Computed values

1. ferroelectric LiTaO3 (R3c), Pd on Ta's site: HSE distance between Pd and its nearest neighbor O in the +2 charge state 1.95 Å, off-center displacement of Pd (charge state +2) 0.18 Å, distance between Pd and its nearest neighbor O in the +1 charge state 1.94 Å, off-center displacement of Pd (charge state +1) 0.15 Å, distance between Pd and its nearest neighbor O in the 0 charge state 1.93 Å, off-center displacement of Pd (charge state 0) 0.12 Å
2. inverse spinel zinc orthostannate (P4_122, #91), palladium substituting for zinc (PdZn), on the 4a site with 6 O neighbours at a mean 2.13 Å: r²SCAN distance between Pd and its nearest neighbor O in the +2 charge state 2.01 Å, off-center displacement of Pd (charge state +2) 0.13 Å, distance between Pd and its nearest neighbor O in the +1 charge state 2.05 Å, off-center displacement of Pd (charge state +1) 0.12 Å, distance between Pd and its nearest neighbor O in the 0 charge state 2.07 Å, off-center displacement of Pd (charge state 0) 0.13 Å
3. rhombohedral LAO (R-3c, #167), palladium substituting for lanthanum (PdLa): DD-RSH-CAM distance between Pd and its nearest neighbor O in the +1 charge state 1.85 Å, off-center displacement of Pd (charge state +1) 1.00 Å, distance between Pd and its nearest neighbor O in the 0 charge state 2.03 Å, off-center displacement of Pd (charge state 0) 0.92 Å, distance between Pd and its nearest neighbor O in the -1 charge state 2.15 Å, off-center displacement of Pd (charge state -1) 0.75 Å
4. ZrSiO4 (I41/amd), Pd on Zr's site: DD-RSH-CAM (remark: this charge state isn't settled) distance between Pd and its nearest neighbor O in the +2 charge state 1.88 Å, off-center displacement of Pd (charge state +2) 0.48 Å, distance between Pd and its nearest neighbor O in the 0 charge state 1.91 Å, off-center displacement of Pd (charge state 0) 0.49 Å, distance between Pd and its nearest neighbor O in the -1 charge state 2.01 Å, off-center displacement of Pd (charge state -1) 0.40 Å
5. ordered Hf0.5Zr0.5O2 (P2_1, #4), palladium substituting for hafnium (PdHf), an ordered alloy: r²SCAN distance between Pd and its nearest neighbor O in the +1 charge state 1.98 Å, off-center displacement of Pd (charge state +1) 0.34 Å, distance between Pd and its nearest neighbor O in the -3 charge state 2.11 Å, off-center displacement of Pd (charge state -3) 0.45 Å, distance between Pd and its nearest neighbor O in the -4 charge state 2.05 Å, off-center displacement of Pd (charge state -4) 1.18 Å
6. magnesium aluminate spinel, palladium substituting for magnesium (PdMg): DD-RSH-CAM distance between Pd and its nearest neighbor O in the 0 charge state 2.05 Å, off-center displacement of Pd (charge state 0) 0.06 Å, distance between Pd and its nearest neighbor O in the -1 charge state 2.06 Å, off-center displacement of Pd (charge state -1) 0.22 Å, distance between Pd and its nearest neighbor O in the -2 charge state 1.92 Å, off-center displacement of Pd (charge state -2) 0.80 Å